Simulation summary

Li2GeSeTe (P21/m)
functional: LAK
theoretical band gap: 1.41 eV

orthorhombic GaIn₂N₃ (Imm2, orthorhombic)
functional: HSE06 hybrid DFT
theoretical band gap: 1.05 eV

tetragonal Ag₂MgGeTe₄ (I4̄2m, tetragonal)
functional: evGW@r2SCAN
theoretical band gap: 1.04 eV

orthorhombic PbNa₂I₄ (Cmmm, orthorhombic)
functional: r2SCAN+D3(BJ)
theoretical band gap: 3.21 eV

monoclinic PoTe₃Se₈ (C2, monoclinic)
functional: HSE06+D3(BJ)
theoretical band gap: 1.00 eV

HgPdAu6 (I4/mmm)
functional: HSEsol
theoretical band gap: 0.00 eV

zinc-blende SiGe (F-43m), +2.25% uniaxial strain along [110], other dimensions held
functional: DD-r2SCANH
theoretical band gap: 0.96 eV
lab value: Si0.5Ge0.5 (alloy, amorphous): optical gap 1.45 eV (film, hydrogenated a-Si,Ge:H, about 50 at.% Ge, glow discharge, Tauc plot)

Sr2Ag3In (Cm), at 1 GPa
functional: HSE06 hybrid DFT
theoretical band gap: 0.00 eV

monoclinic gallium oxide, uniaxial strain ∥ [100]: -0.8%
functional: DFT (PBEsol)
theoretical band gap: 2.23 eV
lab value: unstrained Ga2O3 (β, C2/m): band gap 4.8 eV (298 K)

trigonal Mo₆BGe₂ (P3̄1m, trigonal)
functional: HISS
theoretical band gap: 0.00 eV

orthorhombic W₃Ta (Immm, orthorhombic), biaxially strained by +1% in the (001) plane
functional: DFT (PBEsol)
theoretical band gap: 0.00 eV

orthorhombic AlZn₂SrGe (Fmm2, orthorhombic)
functional: HSEsol
theoretical band gap: 0.00 eV